Computed values

At the optB88-vdW//rev-vdW-DF2 level, the CCH2CH2CCCH2CHC + O → CCH2CH2CCCHCHC + OH reaction with all species adsorbed on Ir(111) (remark: the same calculation in rev-vdW-DF2 missed its lab check; a much lower path may exist) shows an activation barrier from the separately adsorbed reactants of 1.48 eV.
According to RPBE//rev-vdW-DF2, the surface reaction between MoO2Cl2* and SiH3* giving MoO2Cl* and SiH3Cl* on molybdenum (321) (remark: only an estimate, as no saddle converged; further bonds break past the saddle) has an activation barrier from the separately adsorbed reactants of 1.74 eV.
At the optB88-vdW//rev-vdW-DF2 level, the reaction Ti(N(CH3)2)3(Cp)* + H* → Ti(N(CH3)2)2(Cp)* + HN(CH3)2* on Si-terminated C49-TiSi2(021) (axes a < c < b) (remark: the same calculation in rev-vdW-DF2 missed its lab check; the saddle is only one stage's, and another may be higher; DFT didn't follow the whole path) shows an activation barrier from the separately adsorbed reactants of 1.30 eV.
According to r2SCAN+rVV10//rev-vdW-DF2, the CH2NCCH + O → CHCNCH + OH reaction with all species adsorbed on Ru(10-11) (remark: the same calculation in rev-vdW-DF2 missed its lab check) has an activation barrier from the separately adsorbed reactants of 2.04 eV.
According to r2SCAN+rVV10//rev-vdW-DF2, the reaction cyclo[CCH(O)CH2CH2CCHCH2CH2]* + O* → cyclo[CCH(O)CH2CH2CCHCH2CH]* + OH* on Rh(211) (remark: the same calculation in rev-vdW-DF2 missed its lab check; the slab's lower magnetic state isn't used) has an activation barrier from the separately adsorbed reactants of 1.66 eV.
According to RPBE//rev-vdW-DF2, Al(C2H5)2* + NiCl2* → Al(C2H5)2Cl* + NiCl* on NiAl(110) (Al/Ni termination) (remark: the saddle is only one stage's, and another may be higher; DFT didn't follow the whole path) has an activation barrier from the separately adsorbed reactants of 0.53 eV.